{"formula": "lead oxide PbO2", "sg": "I41/amd", "xc": "hybrid DFT (HSE06)", "calculated least direct gap [eV]": 1.40}
{"formula": "Bi3O3(OH)F2", "sg": "P1", "case": "no spin", "xc": "DFT (r2SCAN)", "calculated least direct gap [eV]": 3.35}
{"formula": "CuGaSi2P4", "sg": "I-42m", "xc": "hybrid DFT (HSE06)", "calculated least direct gap [eV]": 1.26}
{"formula": "BaZn(SeO3)2", "sg": "P212121", "xc": "r²SCANh", "calculated least direct gap [eV]": 5.24, "density [g/cm³]": 4.67, "energy above competing phases [meV/atom]": 48}
{"formula": "barium nickel iridium oxide Ba2NiIrO6", "sg": "P63mc", "xc": "r²SCAN+U", "calculated least direct gap [eV]": 0.88}
{"formula": "Cs2Co2O5", "sg": "P321", "xc": "r²SCAN+U", "calculated least direct gap [eV]": 1.76}
{"formula": "La3Zn3SbSi2O14", "sg": "P321", "xc": "hybrid DFT (HSE06)", "calculated least direct gap [eV]": 5.33, "density [g/cm³]": 5.49}
{"formula": "lithium iron chloride LiFeCl3", "sg": "P63/mmc", "xc": "DFT (PBE)", "calculated least direct gap [eV]": 0.90}
{"formula": "Mg3SeO6", "sg": "R-3", "xc": "hybrid DFT (HSE06)", "calculated least direct gap [eV]": 4.88}
{"formula": "magnesium tungsten nitride Mg3WN4", "sg": "I-42m", "xc": "hybrid DFT (HSE06)", "calculated least direct gap [eV]": 4.40}
{"formula": "Pr6O8(O2)", "sg": "P1", "xc": "hybrid DFT (HSE06)", "remark": "4f levels left out", "calculated least direct gap [eV]": 5.33}
{"formula": "BaMnSb2", "sg": "Imm2", "xc": "hybrid DFT (HSE06)", "calculated least direct gap [eV]": 0.54}
{"formula": "ordered AsSe0.5S0.5", "sg": "Pc", "xc": "hybrid DFT (HSE06)", "calculated least direct gap [eV]": 1.33}
{"formula": "RbKTe2", "sg": "P-6m2", "xc": "hybrid DFT (HSE06)", "calculated least direct gap [eV]": 1.59}
{"formula": "LiPbIrF6", "sg": "P312", "xc": "hybrid DFT (HSE06)", "calculated least direct gap [eV]": 4.11}
{"formula": "Li2ZnSiO4", "sg": "C2221", "xc": "hybrid DFT (HSE06)", "calculated least direct gap [eV]": 5.88}
{"formula": "K3CoO4", "sg": "C2/m", "xc": "r²SCAN+U", "calculated least direct gap [eV]": 1.66}
{"formula": "V(OH)2", "sg": "C2/m", "xc": "r²SCAN+rVV10", "calculated least direct gap [eV]": 1.41}
{"formula": "ordered KMg0.5Hg0.5Cl3", "sg": "Fm-3m", "xc": "hybrid DFT (HSE06)", "calculated least direct gap [eV]": 3.18}
{"formula": "cesium lanthanum oxide CsLa3O5", "sg": "R3m", "xc": "hybrid DFT (HSE06)", "calculated least direct gap [eV]": 4.19}
{"formula": "Bi2B6O9S3", "sg": "P-1", "xc": "r²SCAN+rVV10", "calculated least direct gap [eV]": 1.85}
{"formula": "YCrAc2O6", "sg": "P21/c", "xc": "r²SCAN+U", "calculated least direct gap [eV]": 3.55}
{"formula": "cesium titanium iodide Cs2TiI6", "sg": "Fm-3m", "xc": "hybrid DFT (HSE06)", "calculated least direct gap [eV]": 1.81}
{"formula": "ordered Na0.25Li0.75Cl", "sg": "I-42m", "xc": "HSEsol", "calculated least direct gap [eV]": 6.83, "density [g/cm³]": 1.75}
{"formula": "lithium indium telluride Li5InTe4", "sg": "I-4", "xc": "HSEsol", "calculated least direct gap [eV]": 2.69, "density [g/cm³]": 4.15, "energy above competing phases [meV/atom]": 65}
{"formula": "magnesium chromium nitride Mg3CrN4", "sg": "Pnma", "xc": "hybrid DFT (HSE06)", "calculated least direct gap [eV]": 2.68}
{"formula": "Lu2OSe2", "sg": "P21/c", "xc": "r²SCAN+rVV10", "calculated least direct gap [eV]": 2.74}
{"formula": "lithium strontium oxide Li2Sr2O3", "sg": "I213", "xc": "hybrid DFT (HSE06)", "calculated least direct gap [eV]": 3.80, "density [g/cm³]": 3.58, "energy above competing phases [meV/atom]": 147}
{"formula": "BaBi2O2F4", "sg": "I4/mmm", "xc": "HSEsol", "calculated least direct gap [eV]": 4.39, "calculated band gap with spin-orbit coupling [eV]": 3.40, "density [g/cm³]": 7.66, "energy above competing phases [meV/atom]": 44}
{"formula": "lead cadmium fluoride Pb2CdF6", "sg": "Immm", "xc": "PBE0", "calculated least direct gap [eV]": 6.22, "density [g/cm³]": 7.37, "energy above competing phases [meV/atom]": 13}
{"formula": "La2Ti2O5Se2", "sg": "I4/mmm", "xc": "hybrid DFT (HSE06)", "calculated least direct gap [eV]": 1.28, "density [g/cm³]": 5.46}
{"formula": "KNaO", "sg": "P4/nmm", "xc": "hybrid DFT (HSE06)", "calculated least direct gap [eV]": 3.94}